Calculated properties

formula, system, theory, remark, result
the aqueous cleavage of the Si-Si bond of Si(SiH3)F2-SiH3 (a cluster model of silicon) by OH⁻, "no further explicit waters, etchant at 1 mol/L, associative path", LC-ωPBE-D3(BJ)/SMD//B3LYP-D4, this method missed its lab check; with so few waters the barrier may be far off, ΔG‡ at 25 °C (maximum rise in G from the reactants or any prior minimum) 50.6 kJ mol⁻¹; log10 of the reaction rate per bond in 1/s from the Eyring equation at 25 °C with 1 M etchant 3.9
decomposition of Al(CH3)2Cl* to Al(CH3)2* + Cl* over aluminum-terminated Al3Ta(110) with preadsorbed iodine (5.7 atoms/nm²), 1.4 nm² surface supercell, harmonic transition-state theory on RPBE//rev-vdW-DF2, "the layer rearranges into a higher form than its reference, and a lower one may exist; may be too fast, as any rise to the separated fragments isn't counted", log10 k_fwd (s⁻¹) at 200 °C 5.0; log10 k_fwd (s⁻¹) at 300 °C 6.2; log10 k_fwd (s⁻¹) at 400 °C 7.1